formula; space group; functional; volume [Å³/atom]
orthorhombic Mo3WTe8; No. 25; rev-vdW-DF2; 25
tetragonal BiWO4; No. 88; PET-OMat-S (machine-learned potential); 14